DFT results

At the harmonic transition-state theory on rev-vdW-DF2 level, I transfer from adsorbed Al(CH3CH(CH2)CH3)2I to the Al-terminated θ-CuAl2(001) surface (leaving adsorbed Al(CH3CH(CH2)CH3)2) (remark: this method missed its lab check on barriers) shows a log10 of the forward rate constant in s⁻¹ (200 °C) of 11.2, a log10 of the forward rate constant in s⁻¹ (300 °C) of 11.5, a log10 of the forward rate constant in s⁻¹ (400 °C) of 11.7, a log10 of the backward rate constant in s⁻¹ (300 °C, per site at unit coverages) of 12.5 and a log10 of the reaction probability per collision from the gas (300 °C) of 0.0.
At the harmonic transition-state theory on rev-vdW-DF2 level, the reaction Ru(CH2CHCHCH2)(PhEt)* → Ru(CH2CHCHCH2)* + PhEt* on Ru(10-11) (PhEt: ethylbenzene) (remark: this method missed its lab check on barriers; the barrier may be too low, as DFT didn't follow the whole path; the barrier may be far too high, as the path may not begin at the reactant's lowest pose) shows a log10 of the forward rate constant in s⁻¹ (200 °C) of 7.7, a log10 of the forward rate constant in s⁻¹ (300 °C) of 8.6, a log10 of the forward rate constant in s⁻¹ (400 °C) of 9.2, a log10 of the backward rate constant in s⁻¹ (300 °C, per site at unit coverages) of 5.5 and a log10 of the reaction probability per collision from the gas (300 °C) of 0.0.
According to harmonic transition-state theory on rev-vdW-DF2, the loss of one H atom from adsorbed CH2CHN to the Al/Ni-terminated NiAl(110) surface, leaving CHCHN* and H* (remark: this method missed its lab check on barriers) has a log10 of the forward rate constant in s⁻¹ (200 °C) of 6.2, a log10 of the forward rate constant in s⁻¹ (300 °C) of 7.4, a log10 of the forward rate constant in s⁻¹ (400 °C) of 8.3 and a log10 of the backward rate constant in s⁻¹ (300 °C, per site at unit coverages) of 8.4.
According to harmonic transition-state theory on rev-vdW-DF2, the loss of one F atom from adsorbed SiF2 to the Ni/Si-terminated NiSi(111) surface, leaving SiF* and F* (remark: this method missed its lab check on barriers; the surface itself rearranges; no saddle, as the path falls straight to the products) has a log10 of the forward rate constant in s⁻¹ (200 °C) of 8.3, a log10 of the forward rate constant in s⁻¹ (300 °C) of 8.9, a log10 of the forward rate constant in s⁻¹ (400 °C) of 9.4, a log10 of the backward rate constant in s⁻¹ (300 °C, per site at unit coverages) of 3.6 and a log10 of the reaction probability per collision from the gas (300 °C) of 0.0.